{"compound": "TaVMoO8", "space_group": "Cm", "system": "at 5 GPa", "method": "PBEsol", "electron effective mass [electron masses]": 1.09}